DFT results

rev-vdW-DF2 run on CoBr2 [P-3m1], spins alternating (10-11) planes finished: largest atomic spin magnetic moment = 2.231 Bohr magnetons, ΔE vs. the FM-initialized calculation = -4.22 meV per Co atom [experimental value: CoBr2 (P-3m1): ordered moment 2.86 μB (for Co, 4.2 K)]